Simulation summary

Within DFT-PBE, a neutral Cs vacancy in Cs2MnNiI6 (P-3m1) (30-atom cell) is found to have a net spin moment of the cell of 8.001 μB and a largest spin moment on one atom of 4.147 μB.
A F atom occupying an O lattice site (site 3 of 4) in ordered Hf₀.₂₅Ti₀.₇₅O₂ (P2) (12.5% F) was studied in vdW-DF, where its net spin moment of the cell equals 1 μB and its largest spin moment on one atom equals 0.444 μB.
A Ba atom occupying an Y lattice site in YBiO₄ (I4₁/amd) (1 in 4) was studied in revTPSS (remark: doubtful), where its net spin moment of the cell equals 0.333 μB and its largest spin moment on one atom equals 0.073 μB.
A neutral As-on-Al antisite (site 2 of 4) in Al₄BAs₅ (R3m) (40-atom cell) was studied in B3LYP (remark: doubtful: the k-mesh, or the interpolation on it, may be too coarse), where its net spin moment of the cell equals 0.000 μB and its largest spin moment on one atom equals 0.000 μB.
Within hybrid DFT (HSE06), a Sb atom occupying a S lattice site (site 3 of 4) in ZrSn₃S₈ (C2/m) (12.5% Sb) (remark: doubtful) is found to have a net spin moment of the cell of 0.000 μB and a largest spin moment on one atom of 0.000 μB.
Within DFT (r2SCAN), a neutral Cd vacancy (site 4 of 4) in Cd6SSe5 (R3) (24-atom cell) (remark: doubtful: the moment doesn't fit the electron count, so bands are partly filled on this k-mesh) is found to have a net spin moment of the cell of 1.482 μB and a largest spin moment on one atom of 0.253 μB.
A Br atom occupying a Se lattice site in Th₂N₂Se (I4/mmm) (1 in 5) was studied in DFT (r2SCAN) (remark: doubtful: the moment doesn't fit the electron count, so bands are partly filled on this k-mesh), where its net spin moment of the cell equals 0.875 μB and its largest spin moment on one atom equals 0.019 μB.
A Li atom occupying a Cd lattice site in Cs₄CdAsP (R3m) (1 in 4) was studied in DFT-PBEsol (remark: doubtful), where its net spin moment of the cell equals 0.438 μB and its largest spin moment on one atom equals 0.058 μB.
A neutral Si-on-Ru antisite in FeSi-type RuSi (P2₁3) (32-atom cell) was studied in hybrid DFT (HSE06) (remark: doubtful), where its net spin moment of the cell equals 1.998 μB.
A neutral Se-on-As antisite in Tl3AsSe3 (R3m) (28-atom cell) was studied in DFT (r2SCAN) (remark: doubtful: the moment doesn't fit the electron count, so bands are partly filled on this k-mesh), where its net spin moment of the cell equals 0.754 μB and its largest spin moment on one atom equals 0.119 μB.
Within DFT-PBEsol, a neutral vacant Ge site in HfGeO₄ (Cmmm) (24-atom cell) is found to have a net spin moment of the cell of 4 μB and a largest spin moment on one atom of 0.845 μB.
Within DFT (LDA), a neutral Zn vacancy (site 4 of 4) in MgZn4O5 (R3m) (30-atom cell) (remark: doubtful: the moment doesn't fit the electron count, so bands are partly filled on this k-mesh) is found to have a net spin moment of the cell of 1.728 μB and a largest spin moment on one atom of 0.346 μB.
A Mn atom occupying a Zn lattice site (site 2 of 2) in MgZn₂O₃ (P6₃mc) (1 in 12) was studied in DFT-PBE, where its net spin moment of the cell equals 4.999 μB and its largest spin moment on one atom equals 4.340 μB.
Within DFT (LDA), a neutral vacant Mg site in chalcopyrite MgSiN₂ (32-atom cell) is found to have a net spin moment of the cell of 1.986 μB and a largest spin moment on one atom of 0.300 μB.
A neutral vacant Si site (site 2 of 2) in TiSi₃C₄ (Pmm2) (32-atom cell) was studied in DFT (r2SCAN), where its net spin moment of the cell equals 2 μB and its largest spin moment on one atom equals 0.248 μB.
Within DFT (r2SCAN), a Mg atom occupying a Na lattice site in K₂NaAlF₆ (Fm3̄m) (1 in 4) (remark: doubtful) is found to have a net spin moment of the cell of 0.406 μB and a largest spin moment on one atom of 0.030 μB.